First-principles data

Crystal, Space group, Method, Reflectance at 450 nm [%], Reflectance at 550 nm [%], Reflectance at 633 nm [%], Reflectance at 650 nm [%]
Sc2AuSe, R-3m, r²SCAN, 34, 45, 49, 47
Ti-Ir-Pd-Cu compound TiIrPdCu, "F-43m, #216", r²SCAN, 57, 50, 52, 53
scandium iron silver carbide (Sc2FeAgC), "P4/mmm, #123", r²SCAN, 41, 44, 44, 44
Sc-Hf-Ir-Pt compound ScHfIrPt, "F-43m, #216", r²SCAN, 24, 38, 69, 70